DFT results

MACE-MPA-0 (machine-learned potential) run on rhombohedral cesium calcium indium chloride CsCa2InCl6 (R3, #146) (remark: without LO-TO splitting) finished: maximum zone-center phonon frequency (no LO-TO splitting) = 242 cm-1
BEEF-vdW run on RbCd4P2As (R-3m), +0.5% biaxial strain in the (0001) plane (remark: without LO-TO splitting) finished: maximum zone-center phonon frequency (no LO-TO splitting) = 253 cm-1
r2SCAN meta-GGA run on tetragonal yttrium titanium carbide YTiC (P4/nmm, #129), cell parameters taken from YTiO (remark: without LO-TO splitting) finished: maximum zone-center phonon frequency (no LO-TO splitting) = 758 cm-1
rVV10 run on orthorhombic PtNO2F6 (Cmmm, #65) (remark: without LO-TO splitting) finished: maximum zone-center phonon frequency (no LO-TO splitting) = 2312 cm-1